La3As2S (P-3m1) by PET-MAD-S 1.6 (machine-learned potential) → Hill shear modulus 41.48 GPa, Hill Young's modulus EH 102.3 GPa, single-crystal elastic constant C11 116.4 GPa, single-crystal elastic constant C12 31.14 GPa, single-crystal elastic constant C13 44.71 GPa, single-crystal elastic constant C33 100.2 GPa
Hg3SSe2 (Cc) by PET-OMAD-S (machine-learned potential) → Hill shear modulus 13.80 GPa, Hill Young's modulus EH 38.02 GPa, maximum zone-centre phonon frequency ω_max of the modelled cell 255.6 1/cm, Hill-averaged Poisson ratio 0.378, polycrystalline longitudinal sound velocity 2.975 km/s, polycrystalline shear wave velocity 1.318 km/s
Hf2ZrTl6Ga3 (Fmmm) by PET-MAD-S 1.6 (machine-learned potential) → Hill shear modulus 35.62 GPa, Hill Young's modulus EH 92.21 GPa, maximum zone-centre phonon frequency ω_max of the modelled cell 182.2 1/cm, mixing energy relative to ZrTl2Ga and HfTl2Ga in the I4/mmm structure 0.507 meV/atom, Hill-averaged Poisson ratio 0.294, polycrystalline longitudinal sound velocity 3.184 km/s
Sr3CaGe2O8 (Amm2) by rigid-ion Morse (force field) → Hill shear modulus 64.74 GPa, Hill Young's modulus EH 167.7 GPa, maximum zone-centre phonon frequency ω_max of the modelled cell 895.0 1/cm, mixing energy relative to Ca2GeO4 and Sr2GeO4 in the I4/mmm structure 10.62 meV/atom, Hill-averaged Poisson ratio 0.295, polycrystalline longitudinal sound velocity 6.455 km/s